Simulation summary

At the r²SCAN level, orthorhombic AcCmZr₂O₇ (Imma) shows a shortest Zr–O bond length of 2.10 Å, a minimum Cm–O interatomic distance of 2.28 Å and a shortest Ac–O bond length of 2.42 Å. At the r²SCAN shifted to the HSE06 gap level, rhombohedral KAsP₂O₈ (R-3) shows a long-wavelength index of refraction of 1.63, an ε_inf of 2.67, an optical constant n at 589 nm of 1.65, a birefringence Δn at long wavelengths of 0.042, a birefringence at a wavelength of 589 nm of 0.048 and a Vd of 56.